DFT results

| Compound | Functional | Remark | Log10 of an upper bound on the rate constant in cm³ molecule⁻¹ s⁻¹ (100 °C, high-pressure limit) | Log10 of an upper bound on the rate constant in cm³ molecule⁻¹ s⁻¹ (200 °C, high-pressure limit) | Log10 of an upper bound on the rate constant in cm³ molecule⁻¹ s⁻¹ (300 °C, high-pressure limit) | Log10 of an upper bound on the rate constant in cm³ molecule⁻¹ s⁻¹ (400 °C, high-pressure limit) |
|---|---|---|---|---|---|---|
| gas-phase formation of ScH2Cl and HCl from ScHCl2 and H2 by protonolysis | collision-limit rate theory on PBE0-D3(BJ)//ωB97X-D3(BJ) | the same calculation in ωB97M-V missed its lab check on rates; no saddle was found, and the real rate may be far lower | -38.4 | -31.9 | -27.8 | -24.8 |